Simulation summary

r2SCAN with spin-orbit coupling gives Na₂Sn₃Br₈ (No. 12) a VBM spin splitting (r2SCAN) of 0.000 meV, a Rashba parameter at the VBM (r2SCAN) of 0.00 eV Å, an energy of the split-off conduction band above the conduction band edge with the r²SCAN meta-GGA of 0.477 eV, a spin splitting at the bottom of the conduction band with the r2SCAN meta-GGA of 0.000 meV and a CBM Rashba splitting parameter calculated with r²SCAN of 0.00 eV Å.
DFT (PBE) predicts that Au₂SeO₄ (No. 88) (non-spin-polarized) has a D_calc of 2.39 g cm⁻³ and a cohesive energy (E_coh) of 3.23 eV atom⁻¹.
PBE+U, of the electrons alone gives RbPdCrF₆ (No. 216) a refr. index of 1.774 and a Δn of 0.000.
DFT (r2SCAN) gives SrCaCoN2 (C2/m) a V/N of 17 Å^3/atom.
DFT (r2SCAN) predicts that BaCo4O8 (C2/m) has a largest atomic magnetic moment of 0.40 μ_B, a spontaneous magnetization of 0.00 T and an energy of the lowest non-ferromagnetic order relative to the ferromagnetic state of -2 meV per magnetic atom.
DFT (r2SCAN) gives Tc₂Al₃ (No. 164) an E_f of -0.2 eV atom⁻¹.
r2SCAN+U predicts that CrReF₆ (No. 139) has an E_f of -2.4 eV atom⁻¹.
r2SCAN+U predicts that LiCuNiF₆ (No. 102) has a V/N of 10 Å^3/atom.
G0W0 from r2SCAN gives NbBO4 (I41/amd) a minimum direct band gap Eg (G0W0 on r2SCAN) of 4.35 eV and an energy difference between the lowest direct and fundamental quasiparticle gaps (G₀W₀, r²SCAN starting point) of 0.00 eV.
DFT (r2SCAN) gives EuIr₂B₂ (No. 70) an E_f of -0.8 eV atom⁻¹.
DFT (r2SCAN) predicts that RbLiFeTe₂ (No. 119) has a D_calc of 4.49 g cm⁻³, a ΔE vs. competing phases of 33 meV per atom and a cohesive energy (E_coh) of 3.11 eV atom⁻¹.
DFT (r2SCAN) gives EuIr₂As₂ (No. 139) a D_calc of 11.65 g cm⁻³, a cohesive energy (E_coh) of 5.15 eV atom⁻¹ and a D(EF) of 0.41 per eV per atom.